Computed values

## ordered Sn0.125Ge0.625Si0.25 (Pmm2), Pb_Sn center, 1 in 4
PET-OMat-S (machine-learned potential) results
ΔE_sub: 0.7 eV

## Ga3PAsSb (Pmn21), Be_Ga center (next to 1 As, 2 P and 1 Sb), 1 in 12
MS-PBEl results
remark: doubtful: it includes the strain energy of another functional's geometry
ΔE_sub: 0.3 eV